Calculated properties

compound & symmetry & theory & result \\
\hline
Au1 Co1 Na2 O4 & Pm, monoclinic & r²SCAN & net spin moment 0.00 μ_B/atom \\
Bi2 P6 Sn3 & R3m, rhombohedral & r²SCAN & near-Fermi-level density of states (DOS, window half-width ≈ 0.4 eV) 0.253 states/eV per atom \\